First-principles data

Compound	System	Theory	Remark	sum of the two in-plane components of the infrared intensity per cell [km/mol]
amorphous SiO$_2$ with a surface OH density of 4.1 nm⁻²	band of the N-C stretch of CH2 bonded to C and N (mixed with the N-C stretch of CH3 bonded to N; C-C stretch of CH3 bonded to C; the 2nd highest in wavenumber of 3 such; one mode per cell) at the reacting site before the step O-H* + O-Hf(NEtMe)3* → (O)2Hf(NEtMe)2* + HNEtMe (earlier: Hf(NEtMe)4 binds at O-H and loses NEtMe as HNEtMe), 1.5 nm² cell	PBEsol	not checked against measurements; one small patch, and a learned potential made the glass; rough, from few k-points	28